Calculated properties

Within r2SCAN, mercury at the indium position (site 2 of 3) in a sheet of ordered Al0.25In0.75Se (site fraction 1/9) (remark: doubtful) is found to have a work function φ of 5.72 eV.